Task: estimate the rev-vdW-DF2 result for HfCpCl3 adsorbed on Si-terminated HfSi(210) (axes b < c < a).
Answer: d(Hf_ads–Si_surf), shortest 2.77 Å, shortest Hf(adsorbate)–Hf(surface) bond length 3.45 Å, d(Cl_ads–Hf_surf), shortest 2.46 Å, longest Hf–C bond in the adsorbed species 2.58 Å, longest carbon-carbon bond length in the adsorbate 1.43 Å and longest Hf–Cl bond in the adsorbed species 2.68 Å